Calculations on monoclinic ordered Si0.5Sn0.5 (Cm) with DFT (r2SCAN) yield a shortest distance from Sn to another atom of 2.594 Å.